Calculated properties

- hexagonal Pb$_{3}$IF$_{5}$ (space group P$\bar{6}$m2, No. 187): PBE density ρ 7.08 g/cm3, formation energy ΔE$_{cp}$ relative to the most competing phases 91 meV atom⁻¹, atomization energy per atom 3.77 eV atom⁻¹